{"formula": "InGaZnO₄ in the amorphous phase", "case": "Ga atom (neighbours O at 1.88, 1.92, 1.98, 2.03 and 2.04 Å; nearest metal Zn at 3.06 Å; 5.62 Å from the defect) at an O vacancy with one H 2.5 Å away (charge 0; as H on metal; the missing O was bonded to 2 In and 2 Zn; the metals nearest to the vacant site are In at 2.3 Å, Zn at 2.4 Å, Zn at 2.4 Å, In at 2.8 Å and Zn at 2.9 Å)", "xc": "HSE06 on r2SCAN geometries", "remark": "a learned potential made the glass; it may ionize in a larger cell; this form is never the stable one in HSE06", "net s spin on the atom (in its PAW sphere) [electrons]": 0.008, "net p spin on the atom (in its PAW sphere) [electrons]": 0.004, "net d spin on the atom (in its PAW sphere) [electrons]": 0.001}